First-principles data

crystal; space group; system; method; result
TiNiCdTe₄; -; 2D sheet, in-plane εxx = εyy = +0.5%; PBEsol; "density of states within about 0.2 eV of the Fermi energy 0.831 states/eV per atom; largest atomic spin magnetic moment 0.008 μ_B"
Zr2TaNbSi4; P2/m; -1% biaxial strain in the (100) plane; PBEsol; "density of states within about 0.2 eV of the Fermi energy 0.566 states/eV per atom; E_strained − E_unstrained 1.159 meV atom⁻¹; mean biaxial stress (tension positive) -1.157 GPa"
In; Fm-3m; -; PW91; "density of states within about 0.2 eV of the Fermi energy 0.469 states/eV per atom; mean Fermi velocity ⟨vF⟩ 13.97 10⁵ m/s; elastic modulus C11 35.67 GPa; elastic modulus C12 35.44 GPa; elastic modulus C44 7.43 GPa"
CoPSe₃; R-3, No. 148; under 2 GPa; r²SCAN; density of states within about 0.2 eV of the Fermi energy 0.366 states/eV per atom
V₂CN; P4/mmm, No. 123; biaxial ε∥ = -2.4%, (110) plane; PBE+D2; "density of states within about 0.2 eV of the Fermi energy 0.626 states/eV per atom; mean Fermi velocity ⟨vF⟩ 4.739 10⁵ m/s; E_strained − E_unstrained 24.88 meV atom⁻¹; mean biaxial stress (tension positive) -20.05 GPa"
HfZrN2; P-6m2; -; PBE; density of states within about 0.2 eV of the Fermi energy 0.253 states/eV per atom
NbMo3C2N2; P3m1; -; optB86b-vdW; density of states within about 0.2 eV of the Fermi energy 0.337 states/eV per atom
Sn₄InCuAu₂; P2/m, No. 10; +2.25% [100] uniaxial strain; optB86b-vdW; density of states within about 0.2 eV of the Fermi energy 0.433 states/eV per atom
romarchite (stannous oxide); -; biaxial ε∥ = -3.6%, (001) plane; PBE+D3; "density of states within about 0.2 eV of the Fermi energy 0.059 states/eV per atom; E_strained − E_unstrained 25.04 meV atom⁻¹; mean biaxial stress (tension positive) -6.368 GPa"
TaMoS4; P-6m2; -; rSCAN; density of states within about 0.2 eV of the Fermi energy 0.382 states/eV per atom
ordered GaP₀.₅Sb₀.₅; P3m1, No. 156; constrained to the In₂PSb lattice; PBE; density of states within about 0.2 eV of the Fermi energy 0.110 states/eV per atom
NaSb₂; C2/m, No. 12; -; PBE; density of states within about 0.2 eV of the Fermi energy 0.108 states/eV per atom
WTaO₄; P-6m2, No. 187; biaxial ε∥ = +1.5%, (0001) plane; PBEsol; density of states within about 0.2 eV of the Fermi energy 0.478 states/eV per atom
Mo2N; R-3m; +0.75% uniaxial strain along [0001]; PBE; "density of states within about 0.2 eV of the Fermi energy 0.565 states/eV per atom; mean Fermi velocity ⟨vF⟩ 4.072 10⁵ m/s"
HfZr₂C₃; I4/mmm, No. 139; -; PBE; "density of states within about 0.2 eV of the Fermi energy 0.142 states/eV per atom; intraband plasma frequency ωp (isotropic average) 3.004 eV; intraband plasma energy for polarisation parallel to the basal plane 2.977 eV; intraband plasma frequency ωp (E ∥ c) 3.058 eV; product of resistivity and electron mean free path, averaged over directions 33.38 10⁻¹⁶ Ω m²; (ρλ)_ab 34.13 10⁻¹⁶ Ω m²"
SiTi; I-4m2, No. 119; -; PBE; "density of states within about 0.2 eV of the Fermi energy 0.405 states/eV per atom; mean Fermi velocity ⟨vF⟩ 4.016 10⁵ m/s"
Sn₂Ni₂CuAu₃; Amm2, No. 38; -3.6% [100] uniaxial strain; r²SCAN; "density of states within about 0.2 eV of the Fermi energy 0.461 states/eV per atom; E_strained − E_unstrained 6.467 meV atom⁻¹; uniaxial stress (tension positive) -3.069 GPa"
Sn₄Cu; I4/mmm, No. 139; -; PBEsol; density of states within about 0.2 eV of the Fermi energy 0.429 states/eV per atom
IrSi; Pm-3m; -; PBE; "density of states within about 0.2 eV of the Fermi energy 1.138 states/eV per atom; mean Fermi velocity ⟨vF⟩ 3.420 10⁵ m/s"
Nb₂TaN₃; P-6m2, No. 187; +1% [11-20] uniaxial strain; PBEsol; "density of states within about 0.2 eV of the Fermi energy 0.092 states/eV per atom; E_strained − E_unstrained 1.619 meV atom⁻¹; uniaxial stress (tension positive) 5.099 GPa"
ordered Si₂.₅Ge₀.₅C₂; P3m1, No. 156; -; RPBE; density of states within about 0.2 eV of the Fermi energy 0.183 states/eV per atom
Sb2Al3P2As3; R3m; -; PBE; density of states within about 0.2 eV of the Fermi energy 0.244 states/eV per atom
In₂NP; P-3m1, No. 164; -; LDA (VWN); "density of states within about 0.2 eV of the Fermi energy 0.409 states/eV per atom; mean Fermi velocity ⟨vF⟩ 6.651 10⁵ m/s"
PMnO₃; P4mm, No. 99; under 5 GPa; r2SCAN+rVV10; "density of states within about 0.2 eV of the Fermi energy 0.229 states/eV per atom; spin polarization around the Fermi energy 48.05 %; largest atomic spin magnetic moment 3.281 μ_B"